Calculated properties

monoclinic ZrO2 in P21/c, Ca on Zr's site next to F on O's site, charge 0, spin 1/2, on the O site with 3 Zr at a mean 2.09 Å, about C1 symmetry, nucleus: Zr with 7 O at 2.05 to 2.27 Å, 3.24 Å from the atom with the most spin / r2SCAN on HSE06 geometries (remark: this charge is never the stable one; the isotropic part is numerically unsure by about 3 MHz; the isotropic part lacks core polarization; in a test radical the isotropic part was over 25% off the all-electron value) / isotropic component of the ⁹¹Zr hyperfine tensor: 3.69 MHz